Calculated properties

DFT (r2SCAN) run on YSc2Pd4Ga [R-3m, no. 166] finished: volume = 18.1 Å³ per atom
r²SCAN+rVV10 run on Nd6IrBr10 [P-1, no. 2] finished: volume = 33.6 Å³ per atom